DFT results

Electrons in the conduction band of kesterite copper zinc germanium selenide was studied in r2SCAN + SOC (remark: The undoped crystal's own electrons and holes change the coefficient by 10 μV/K or more up to 10¹⁸ per cm³ at 600 K and up to 10¹⁹ at 900 K, and the second set's often at heavier doping and lower temperature too. Those values hang on the gap, and on giving electrons and holes the same relaxation time. r2SCAN usually makes a gap too narrow. HSE06 gives these bands a gap of 0.99 eV), where its absolute Seebeck coefficient S(T = 300 K) at doping level N = 1e+18 cm⁻³ equals -167 uV/K, its absolute Seebeck coefficient S(T = 300 K) at doping level N = 1e+19 cm⁻³ equals -89 uV/K and its absolute Seebeck coefficient S(T = 300 K) at doping level N = 1e+20 cm⁻³ equals -66 uV/K.

Within HSE06 + SOC, hole carriers in CuAlZrS4 (space group Imma, No. 74) is found to have an absolute Seebeck coefficient S(T = 300 K) at doping level N = 1e+18 cm⁻³ of 540 uV/K, an absolute Seebeck coefficient S(T = 300 K) at doping level N = 1e+19 cm⁻³ of 348 uV/K, an absolute Seebeck coefficient S(T = 300 K) at doping level N = 1e+20 cm⁻³ of 180 uV/K and an absolute Seebeck coefficient S(T = 300 K) at doping level N = 1e+21 cm⁻³ of 51 uV/K.

Within r2SCAN + SOC, electrons in the conduction band of orthorhombic barium disilicide (space group Pnma, No. 62) (remark: The undoped crystal's own electrons and holes change the coefficient by 10 μV/K or more up to 10¹⁸ per cm³ at 900 K, and the second set's often at heavier doping and lower temperature too. Those values hang on the gap, and on giving electrons and holes the same relaxation time. r2SCAN usually makes a gap too narrow. HSE06 gives these bands a gap of 1.28 eV) is found to have an absolute Seebeck coefficient S(T = 300 K) at doping level N = 1e+18 cm⁻³ of -529 uV/K, an absolute Seebeck coefficient S(T = 300 K) at doping level N = 1e+19 cm⁻³ of -336 uV/K, an absolute Seebeck coefficient S(T = 300 K) at doping level N = 1e+20 cm⁻³ of -176 uV/K and an absolute Seebeck coefficient S(T = 300 K) at doping level N = 1e+21 cm⁻³ of -84 uV/K.

Within r2SCAN + SOC, electrons in PtGeSeS2 (space group C2/m) is found to have an absolute Seebeck coefficient S(T = 300 K) at doping level N = 1e+18 cm⁻³ of -382 uV/K, an absolute Seebeck coefficient S(T = 300 K) at doping level N = 1e+19 cm⁻³ of -194 uV/K, an absolute Seebeck coefficient S(T = 300 K) at doping level N = 1e+20 cm⁻³ of -62 uV/K and an absolute Seebeck coefficient S(T = 300 K) at doping level N = 1e+21 cm⁻³ of -47 uV/K.

Within HSE06 + SOC, hole carriers in α-potassium tetrabromozincate is found to have an absolute Seebeck coefficient S(T = 300 K) at doping level N = 1e+18 cm⁻³ of 582 uV/K, an absolute Seebeck coefficient S(T = 300 K) at doping level N = 1e+19 cm⁻³ of 386 uV/K, an absolute Seebeck coefficient S(T = 300 K) at doping level N = 1e+20 cm⁻³ of 201 uV/K and an absolute Seebeck coefficient S(T = 300 K) at doping level N = 1e+21 cm⁻³ of 74 uV/K.

Holes in dolomite CaMg(CO3)2 (space group R-3) was studied in r2SCAN + SOC (remark: The holes are so heavy that they may hop rather than move in bands, which the calculation assumes), where its absolute Seebeck coefficient S(T = 300 K) at doping level N = 1e+18 cm⁻³ equals 845 uV/K, its absolute Seebeck coefficient S(T = 300 K) at doping level N = 1e+19 cm⁻³ equals 646 uV/K, its absolute Seebeck coefficient S(T = 300 K) at doping level N = 1e+20 cm⁻³ equals 448 uV/K and its absolute Seebeck coefficient S(T = 300 K) at doping level N = 1e+21 cm⁻³ equals 248 uV/K.

Electrons in the conduction band of CaPdP2O7 (space group Imma, No. 74) was studied in r2SCAN + SOC (remark: The undoped crystal's own electrons and holes change the coefficient by 10 μV/K or more up to 10¹⁹ per cm³ at 600 K and up to 10²⁰ at 900 K, and the second set's often at heavier doping and lower temperature too. Those values, of which some even have their sign reversed, hang on the gap, and on giving electrons and holes the same relaxation time. r2SCAN usually makes a gap too narrow. HSE06 gives these bands a gap of 2.38 eV), where its absolute Seebeck coefficient S(T = 300 K) at doping level N = 1e+18 cm⁻³ equals -686 uV/K, its absolute Seebeck coefficient S(T = 300 K) at doping level N = 1e+19 cm⁻³ equals -487 uV/K, its absolute Seebeck coefficient S(T = 300 K) at doping level N = 1e+20 cm⁻³ equals -289 uV/K and its absolute Seebeck coefficient S(T = 300 K) at doping level N = 1e+21 cm⁻³ equals -101 uV/K.

Within r2SCAN + SOC, hole carriers in thallium tetrafluoroborate (space group Pnma, No. 62) is found to have an absolute Seebeck coefficient S(T = 300 K) at doping level N = 1e+18 cm⁻³ of 702 uV/K, an absolute Seebeck coefficient S(T = 300 K) at doping level N = 1e+19 cm⁻³ of 504 uV/K, an absolute Seebeck coefficient S(T = 300 K) at doping level N = 1e+20 cm⁻³ of 308 uV/K and an absolute Seebeck coefficient S(T = 300 K) at doping level N = 1e+21 cm⁻³ of 135 uV/K.

Holes in Ga2GeO5 (space group Pnnm) was studied in HSE06 + SOC (remark: The holes are so heavy that they may hop rather than move in bands, which the calculation assumes), where its absolute Seebeck coefficient S(T = 300 K) at doping level N = 1e+18 cm⁻³ equals 744 uV/K, its absolute Seebeck coefficient S(T = 300 K) at doping level N = 1e+19 cm⁻³ equals 546 uV/K, its absolute Seebeck coefficient S(T = 300 K) at doping level N = 1e+20 cm⁻³ equals 349 uV/K and its absolute Seebeck coefficient S(T = 300 K) at doping level N = 1e+21 cm⁻³ equals 158 uV/K.

Electrons in the conduction band of rhodium(III) bromide (space group C2/m, No. 12) was studied in HSE06 + SOC, where its absolute Seebeck coefficient S(T = 300 K) at doping level N = 1e+18 cm⁻³ equals -616 uV/K, its absolute Seebeck coefficient S(T = 300 K) at doping level N = 1e+19 cm⁻³ equals -419 uV/K, its absolute Seebeck coefficient S(T = 300 K) at doping level N = 1e+20 cm⁻³ equals -234 uV/K and its absolute Seebeck coefficient S(T = 300 K) at doping level N = 1e+21 cm⁻³ equals -118 uV/K.

Hole carriers in TlTmSe2 (space group R-3m, No. 166) was studied in r2SCAN + SOC, where its absolute Seebeck coefficient S(T = 300 K) at doping level N = 1e+18 cm⁻³ equals 339 uV/K, its absolute Seebeck coefficient S(T = 300 K) at doping level N = 1e+19 cm⁻³ equals 157 uV/K and its absolute Seebeck coefficient S(T = 300 K) at doping level N = 1e+20 cm⁻³ equals 46 uV/K.

Within HSE06 + SOC, hole carriers in AlZrSbO6 (space group P4_2nm, No. 102) is found to have an absolute Seebeck coefficient S(T = 300 K) at doping level N = 1e+18 cm⁻³ of 560 uV/K, an absolute Seebeck coefficient S(T = 300 K) at doping level N = 1e+19 cm⁻³ of 363 uV/K, an absolute Seebeck coefficient S(T = 300 K) at doping level N = 1e+20 cm⁻³ of 176 uV/K and an absolute Seebeck coefficient S(T = 300 K) at doping level N = 1e+21 cm⁻³ of 49 uV/K.

Hole carriers in Lu2WO6 (space group P2/c, No. 13) was studied in r2SCAN + SOC (remark: The holes are so heavy that they may hop rather than move in bands, which the calculation assumes), where its absolute Seebeck coefficient S(T = 300 K) at doping level N = 1e+18 cm⁻³ equals 800 uV/K, its absolute Seebeck coefficient S(T = 300 K) at doping level N = 1e+19 cm⁻³ equals 602 uV/K, its absolute Seebeck coefficient S(T = 300 K) at doping level N = 1e+20 cm⁻³ equals 403 uV/K and its absolute Seebeck coefficient S(T = 300 K) at doping level N = 1e+21 cm⁻³ equals 202 uV/K.

Hole carriers in Ag2Zn3F8 (space group C2/m, No. 12) was studied in r2SCAN + SOC (remark: The holes are so heavy that they may hop rather than move in bands, which the calculation assumes), where its absolute Seebeck coefficient S(T = 300 K) at doping level N = 1e+18 cm⁻³ equals 784 uV/K, its absolute Seebeck coefficient S(T = 300 K) at doping level N = 1e+19 cm⁻³ equals 586 uV/K, its absolute Seebeck coefficient S(T = 300 K) at doping level N = 1e+20 cm⁻³ equals 387 uV/K and its absolute Seebeck coefficient S(T = 300 K) at doping level N = 1e+21 cm⁻³ equals 188 uV/K.

Within r2SCAN + SOC, hole carriers in Ca3MgO4 (space group Pmmm, No. 47) is found to have an absolute Seebeck coefficient S(T = 300 K) at doping level N = 1e+18 cm⁻³ of 643 uV/K, an absolute Seebeck coefficient S(T = 300 K) at doping level N = 1e+19 cm⁻³ of 446 uV/K, an absolute Seebeck coefficient S(T = 300 K) at doping level N = 1e+20 cm⁻³ of 258 uV/K and an absolute Seebeck coefficient S(T = 300 K) at doping level N = 1e+21 cm⁻³ of 106 uV/K.

Within HSE06 + SOC, electrons in the conduction band of BaAuSeF (space group Cmme, No. 67) is found to have an absolute Seebeck coefficient S(T = 300 K) at doping level N = 1e+18 cm⁻³ of -440 uV/K, an absolute Seebeck coefficient S(T = 300 K) at doping level N = 1e+19 cm⁻³ of -247 uV/K, an absolute Seebeck coefficient S(T = 300 K) at doping level N = 1e+20 cm⁻³ of -98 uV/K and an absolute Seebeck coefficient S(T = 300 K) at doping level N = 1e+21 cm⁻³ of -30 uV/K.